Computed values

We ran r2SCAN meta-GGA on Cu2 La1 Na1 P2 in P-3m1, trigonal and found that its bulk resistivity times mean free path along the axis where the product is largest is 112 ×10⁻¹⁶ Ω m². We ran r2SCAN+rVV10 on Bi3 La6 Sb2 Te1 in C2/m, monoclinic and found that its bulk resistivity times mean free path along the axis where the product is largest is 57.7 ×10⁻¹⁶ Ω m². We ran r2SCAN meta-GGA on Cu6GaAl in Pmm2 and found that its bulk resistivity times mean free path along the axis where the product is largest is 9.21 ×10⁻¹⁶ Ω m². When Pd2 Sc1 Zr1 in Cmcm, orthorhombic is calculated with r2SCAN meta-GGA, the bulk resistivity times mean free path along the axis where the product is largest is 20.6 ×10⁻¹⁶ Ω m². We ran r2SCAN meta-GGA on Ti3 Zn1 Zr1 in Cmcm, orthorhombic and found that its bulk resistivity times mean free path along the axis where the product is largest is 27.2 ×10⁻¹⁶ Ω m² and its transport spin polarization P_t is 16 %. When N1 Sc3 Zn1 in Imma, orthorhombic is calculated with r2SCAN meta-GGA, the bulk resistivity times mean free path along the axis where the product is largest is 229 ×10⁻¹⁶ Ω m². We ran r2SCAN meta-GGA on Al3 C4 Zr2 in P6_3/mmc, hexagonal and found that its bulk resistivity times mean free path along the axis where the product is largest is 836 ×10⁻¹⁶ Ω m². We ran r2SCAN meta-GGA on Ag1 Co2 Sc4 in R-3m, rhombohedral and found that its bulk resistivity times mean free path along the axis where the product is largest is 22.0 ×10⁻¹⁶ Ω m². We ran r2SCAN meta-GGA on Mg1 Pd5 Y2 Zn2 in P4/mbm, tetragonal and found that its bulk resistivity times mean free path along the axis where the product is largest is 23.5 ×10⁻¹⁶ Ω m². We ran r2SCAN meta-GGA on Rh4 Sc5 Zr1 in P4/mmm, tetragonal and found that its bulk resistivity times mean free path along the axis where the product is largest is 28.5 ×10⁻¹⁶ Ω m². When In3 Mg1 Pd4 in I4/mmm, tetragonal is calculated with r2SCAN meta-GGA, the bulk resistivity times mean free path along the axis where the product is largest is 10.1 ×10⁻¹⁶ Ω m². We ran r2SCAN+rVV10 on Ba2 Pd4 Sb3 Sr1 in P-4m2, tetragonal and found that its bulk resistivity times mean free path along the axis where the product is largest is 51.7 ×10⁻¹⁶ Ω m². When Zr8Co2Pd in C2/m is calculated with r2SCAN meta-GGA, the bulk resistivity times mean free path along the axis where the product is largest is 26.9 ×10⁻¹⁶ Ω m². When Ir4 La2 Ni1 Si3 in P-4m2, tetragonal is calculated with r2SCAN meta-GGA, the bulk resistivity times mean free path along the axis where the product is largest is 138 ×10⁻¹⁶ Ω m². We ran r2SCAN meta-GGA on Fe4 Si7 Zr4 in I4/mmm, tetragonal and found that its bulk resistivity times mean free path along the axis where the product is largest is 54.8 ×10⁻¹⁶ Ω m². When Sr2Y3Sn4 in P21/c is calculated with r2SCAN meta-GGA, the bulk resistivity times mean free path along the axis where the product is largest is 226 ×10⁻¹⁶ Ω m² and the transport spin polarization P_t is 67 %. We ran r2SCAN meta-GGA on SrCu8As4 in I4/m and found that its bulk resistivity times mean free path along the axis where the product is largest is 42.0 ×10⁻¹⁶ Ω m². We ran r2SCAN meta-GGA on Pt1 Si3 V12 in Pmmm, orthorhombic and found that its bulk resistivity times mean free path along the axis where the product is largest is 17.5 ×10⁻¹⁶ Ω m². We ran r2SCAN meta-GGA on Ca4Ir8P7 in P21/m and found that its bulk resistivity times mean free path along the axis where the product is largest is 70.7 ×10⁻¹⁶ Ω m². When Fe3 N1 in C222_1, orthorhombic is calculated with r2SCAN meta-GGA, the bulk resistivity times mean free path along the axis where the product is largest is 24.3 ×10⁻¹⁶ Ω m². We ran r2SCAN meta-GGA on Mo1 Ni2 Pt2 in C2/m, monoclinic and found that its bulk resistivity times mean free path along the axis where the product is largest is 15.9 ×10⁻¹⁶ Ω m². When Fe6 N1 Pd12 in R-3m, rhombohedral is calculated with r2SCAN meta-GGA, the bulk resistivity times mean free path along the axis where the product is largest is 25.6 ×10⁻¹⁶ Ω m² and the transport spin polarization P_t is 50 %. We ran r2SCAN meta-GGA on Mo4 Ni1 Ta5 in P4/mmm, tetragonal and found that its bulk resistivity times mean free path along the axis where the product is largest is 20.0 ×10⁻¹⁶ Ω m². We ran r2SCAN meta-GGA on La4 Mg7 Sn6 in C2/m, monoclinic and found that its bulk resistivity times mean free path along the axis where the product is largest is 71.1 ×10⁻¹⁶ Ω m² and its transport spin polarization P_t is 5 %. We ran r2SCAN meta-GGA on Ti3Au2Al in P4/mmm and found that its bulk resistivity times mean free path along the axis where the product is largest is 27.6 ×10⁻¹⁶ Ω m² and its transport spin polarization P_t is -4 %. When Al5 Ga2 La2 in P4/mmm, tetragonal is calculated with r2SCAN meta-GGA, the bulk resistivity times mean free path along the axis where the product is largest is 31.3 ×10⁻¹⁶ Ω m². We ran r2SCAN meta-GGA on Al1 Ga2 Ir2 Ni1 Zr3 in Amm2, orthorhombic and found that its bulk resistivity times mean free path along the axis where the product is largest is 71.5 ×10⁻¹⁶ Ω m². We ran r2SCAN meta-GGA on In1 Mg1 Sn2 in Cmcm, orthorhombic and found that its bulk resistivity times mean free path along the axis where the product is largest is 15.8 ×10⁻¹⁶ Ω m². We ran r2SCAN meta-GGA on C2 N1 V6 in P-31m, trigonal and found that its bulk resistivity times mean free path along the axis where the product is largest is 18.8 ×10⁻¹⁶ Ω m². When Ga1 La4 S2 Se1 in P2/m, monoclinic is calculated with r2SCAN+rVV10, the bulk resistivity times mean free path along the axis where the product is largest is 30.6 ×10⁻¹⁶ Ω m². When C3 La3 W1 in Cmcm, orthorhombic is calculated with r2SCAN meta-GGA, the bulk resistivity times mean free path along the axis where the product is largest is 98.3 ×10⁻¹⁶ Ω m². When Hf2 Hg1 Pd3 in P4mm, tetragonal is calculated with r2SCAN meta-GGA, the bulk resistivity times mean free path along the axis where the product is largest is 32.7 ×10⁻¹⁶ Ω m².